{"formula": "TaWMo₄", "sg": "Cmmm", "case": "1:1 superlattice", "xc": "GGA-PBEsol", "computed band gap [eV]": 0.00}